Calculated properties

## CH8N4O4S (P-1, #2), at 2 GPa
HSE06+D3(BJ) results
remark: doubtful
hole conductivity effective mass (directional harmonic mean): 4.686 m_e

## C6H2Cl2N2O (P212121, #19)
rVV10 results
remark: doubtful
hole conductivity effective mass (directional harmonic mean): 7.561 m_e

## AlSiTaO6 (P42nm)
TM results
hole conductivity effective mass (directional harmonic mean): 1.694 m_e

## Rb2NiPbO4 (P2/m)
GGA-PBEsol results
remark: doubtful: the gap is so narrow that the bands may be inverted
hole conductivity effective mass (directional harmonic mean): 1.449 m_e

## PbFI, nanosheet
HSE03 results
remark: doubtful
hole conductivity effective mass (directional harmonic mean): 0.480 m_e

## Ga2In2Te5Se (P1)
r²SCAN results
hole conductivity effective mass (directional harmonic mean): 0.261 m_e

## AgGaO2 (Pna21)
DFT-LDA results
remark: doubtful: the gap is so narrow that the bands may be inverted
hole conductivity effective mass (directional harmonic mean): 4.375 m_e

## Zn2TeSe (P-4m2, #115)
r²SCAN results
hole conductivity effective mass (directional harmonic mean): 0.259 m_e

## C6H3F3 (C2/c, #15), at 1.5 GPa
r2SCAN+D3(BJ) results
remark: doubtful
hole conductivity effective mass (directional harmonic mean): 3.699 m_e

## CIN (R3m, #160), at 2 GPa
DFT-LDA results
hole conductivity effective mass (directional harmonic mean): 2.051 m_e

## SnSi4O9 (C2)
r²SCAN results
hole conductivity effective mass (directional harmonic mean): 2.974 m_e
shear modulus (VRH average): 72.09 GPa
Hill Young's modulus EH: 182.5 GPa
ν (Hill average): 0.266
polycrystalline longitudinal sound velocity: 7.529 km/s

## BiSF (P3m1, #156)
mBJ results
hole conductivity effective mass (directional harmonic mean): 1.219 m_e
median optical transition energy: 5.454 eV